{"compound": "rhodium(III) oxide(II)", "system": "(0 1 0) slab, 7.7 Å thin film", "method": "HSE06", "computed direct band gap [eV]": 0.864, "experiment": "bulk Rh2O3 (III, Pbca): band gap 1.2 eV"}
{"compound": "Nb4VC2N3", "space_group": "#156", "system": "Fe_V, 1 out of 4", "method": "r2SCAN+rVV10", "density of states within about 0.4 eV of the Fermi energy [states/eV per atom]": 0.370}
{"compound": "BaAgCrTe3", "space_group": "#11", "method": "WC", "largest single-site spin moment (m_max) [μB]": 3.361}
{"compound": "GaAl7N7As", "space_group": "#6", "method": "r2SCANh", "computed width of the largest electronic gap close to EF [eV]": 0.746, "computed energy separation between the highest filled and lowest empty states [eV]": 0.746}
{"compound": "B2 IrAl", "system": "W_Ir, 1 out of 16", "method": "WC", "remark": "doubtful: a missing or small moment may come from starting with too little spin, or none", "density of states within about 0.4 eV of the Fermi energy [states/eV per atom]": 0.268}
{"compound": "TlBO3", "space_group": "#167", "method": "LDA", "CBM effective mass [m_0]": 0.33}
{"compound": "(11-20) MgZnIn surface", "space_group": "#187", "system": "6.9 Å thin film", "method": "r2SCAN+SOC", "remark": "doubtful", "density of states within about 0.2 eV of the Fermi energy [states/eV per atom]": 0.424}
{"compound": "TaNiSi", "space_group": "#166", "method": "PBEsol", "density of states within about 0.2 eV of the Fermi energy [states/eV per atom]": 0.548, "VRH shear modulus G [GPa]": 65.10, "modulus of elasticity (Hill average) [GPa]": 175.1, "second-order elastic constant C11 [GPa]": 273.6, "second-order elastic constant C12 [GPa]": 124.3, "second-order elastic constant C13 [GPa]": 149.8}
{"compound": "Y4AsSe3", "space_group": "#139", "method": "r2SCAN", "a [Å]": 5.767, "lattice parameter c [Å]": 11.59}
{"compound": "Y8C4Bi", "space_group": "#12", "system": "v_C⁰ (site 2 of 2), 26-atom host supercell, chemical potentials taken from the elemental phases", "method": "vdW-DF", "remark": "doubtful: it includes the strain energy of another functional's geometry", "E_f [eV]": 1.72}
{"compound": "Co2AlSi2", "space_group": "#164", "system": "Ti_Al, 1 out of 6", "method": "r2SCAN+SOC", "density of states within about 0.4 eV of the Fermi energy [states/eV per atom]": 0.314}
{"compound": "silver indium sulfide", "space_group": "#160", "system": "v_S⁰ (6-fold site), 28-atom host supercell, chemical potentials taken from the elemental phases", "method": "TM", "remark": "doubtful: it includes the strain energy of another functional's geometry", "E_f [eV]": 1.77}
{"compound": "CaAu2AgZn2", "space_group": "P-3m1", "system": "(10-10) surface, 7.7 Å film", "method": "LDA", "computed band gap Eg [eV]": 0.00}
{"compound": "InGa5AlSb7", "space_group": "#8", "method": "HSE06", "computed width of the largest electronic gap close to EF [eV]": 0.618, "computed energy separation between the highest filled and lowest empty states [eV]": 0.618}
{"compound": "CsPdBr3", "space_group": "C2/m", "system": "(010) surface, 10.7 Å film", "method": "HSE06", "computed direct band gap [eV]": 2.899}
{"compound": "BaMg5Au2", "space_group": "Immm", "system": "(100) surface, 10.8 Å film", "method": "LDA", "remark": "doubtful: it includes the strain energy of another functional's geometry", "specific surface energy [J m⁻²]": 0.98}